Calculated properties

compound	space group	functional	energy spacing of the two uppermost valence bands [eV]
Na5AuSb2	R-3m	r²SCAN+rVV10	0.00
K2CeSc2S6	C2/m	r²SCAN+rVV10	0.00
Sr5Bi3H	I4/mcm	r²SCAN+rVV10	0.00
C11H9Cl2NO2	P-1	r²SCAN+rVV10	0.01
SnGeO3	C2/c	r2SCAN	0.25
Cs5TaO4Cl2	Amm2	r²SCAN+rVV10	0.00
Rb2PbCeO4	P2/m	r2SCAN	1.04
Bi2O3	P1	r2SCAN	0.11
La3MgGaSe7	P63	r²SCAN+rVV10	0.03
In2GaAlS4	I-4	r²SCAN+rVV10	0.38
FeAsP	Pmn21	r2SCAN	0.00
SiC2N6H12F6	C2/m	r²SCAN+rVV10	0.22
Mg3ZnO4	R-3m	r2SCAN	0.00
Sr2AgAs	Fm-3m	r²SCAN+rVV10	1.76
Bi3Ga5O12	Ia-3d	r2SCAN	0.00
C8H14CdCl2N6O2	P-1	r²SCAN+rVV10	0.03
Sr2CuTaO6	C2/m	r2SCAN	0.08
ZnScGaO4	Imma	r2SCAN	0.00
CuAsCl	R-3m	r²SCAN+rVV10	0.14
NaAg2AsCl6	R3	r²SCAN+rVV10	0.00
Sr2SnSe2S2	P21/m	r²SCAN+rVV10	0.55
Ba2La2MgTi3O12	R-3m	r2SCAN	0.02
C8H11N9O5	P21/m	r²SCAN+rVV10	0.02
RbMg(CO3)F	P-62m	r2SCAN	0.26